First-principles data

PBEsol+DMFT predicts that orthorhombic TiCoGeSi (100) in No. 31 (3.8 Å thick) has a largest local d moment surviving at long times in the paramagnet of 0.321 Bohr magnetons, a largest instantaneous d-shell magnetic moment of 1.632 Bohr magnetons and a mass enhancement factor of 1.348.

PBEsol+DMFT gives tetragonal TaNi₈ in No. 139 a largest local d moment surviving at long times in the paramagnet of 0.169 Bohr magnetons and a largest instantaneous d-shell magnetic moment of 1.032 Bohr magnetons.

PBEsol+DMFT gives cubic ZrRuIrAl (110) in No. 216 (4.4 Å thick) a largest local d moment surviving at long times in the paramagnet of 0.134 Bohr magnetons, a largest instantaneous d-shell magnetic moment of 1.479 Bohr magnetons and a mass enhancement factor of 1.105.

PBEsol+DMFT gives the neutral oxygen self-interstitial (Oᵢ) in orthorhombic NiO₂F in No. 20 (32-atom host supercell) a largest local d moment surviving at long times in the paramagnet of 1.541 Bohr magnetons and a largest instantaneous d-shell magnetic moment of 1.749 Bohr magnetons.

PBEsol+DMFT gives Zn substituting for Ge in hexagonal Mn3Ge in P63/mmc (1 in 6) a largest local d moment surviving at long times in the paramagnet of 3.199 Bohr magnetons and a largest instantaneous d-shell magnetic moment of 3.443 Bohr magnetons.

PBEsol+DMFT gives a neutral Ni-on-Mg antisite in Mg6NiO8 in Fm-3m (30-atom cell) a largest local d moment surviving at long times in the paramagnet of 1.863 Bohr magnetons and a largest instantaneous d-shell magnetic moment of 1.899 Bohr magnetons.

PBEsol+DMFT gives Ni3B in I-42m a largest local d moment surviving at long times in the paramagnet of 0.115 Bohr magnetons, a largest instantaneous d-shell magnetic moment of 1.041 Bohr magnetons and a mass enhancement factor of 1.462.

PBEsol+DMFT predicts that a neutral barium vacancy (VBa) in monoclinic Ba₂CuSi₂O₇ (24-atom host supercell) has a largest local d moment surviving at long times in the paramagnet of 0.038 Bohr magnetons and a largest instantaneous d-shell magnetic moment of 0.838 Bohr magnetons.